{"formula": "Ge atom inserted into amorphous ZrO₂", "case": "total cell charge +2, mean over cells of the lowest-energy site", "xc": "r²SCAN", "remark": "a learned potential made the glass", "Bader charge of Ge [e]": 1.38, "net spin magnetization [Bohr magnetons]": 0.0}
{"formula": "Ge(100)-p(2×2) (clean, buckled dimers)", "case": "surface Ge atom (bonded to 3 Ge, and to Ru of the adsorbate; 0.5 Å below the adsorbate-free surface's top heavy atom; one of 2 alike) beside intact adsorbed Ru(EtCp)2, θ = 0.78 nm⁻²", "xc": "r²SCAN on r²SCAN+rVV10 geometries", "remark": "partly dissociated, with a bond stretched by over 18%", "Bader atomic charge q(Ge) in the electronic ground state [e]": 0.07, "Bader atomic charge q(Ge) in the core-hole final state, hole charge counted [e]": -0.25, "max–min spread in initial-state Ge 3d5/2 chemical shifts among like atoms [eV]": 0.07}
{"formula": "an extra Ge atom in amorphous TaC", "case": "relaxed from the largest voids, mean over sites", "xc": "r²SCAN", "remark": "a learned potential made the glass", "QTAIM charge of Ge at the saddle point of the hop with the smallest migration barrier [e]": 0.21, "VB(Ge) at the TS of the lowest-Ea hop [Å^3]": 15.3, "local moment on the Ge atom at the top of the lowest migration barrier [Bohr magnetons]": 0, "dNN(Ge) at the saddle point of the lowest-barrier hop [Å]": 2.04}
{"formula": "HfC", "sg": "Fm3̄m", "case": "germanium diffusion via vacancies, occupying the Hf lattice site, associated with a missing Hf atom", "xc": "r²SCAN", "Bader charge on Ge in the most stable configuration [e]": 0.72, "μ(Ge) in the lowest-energy state [Bohr magnetons]": 0, "defect-induced volume change upon relaxation, lowest-energy state [Å^3]": -4.4, "nearest germanium-carbon separation in the lowest-energy state [Å]": 2.12}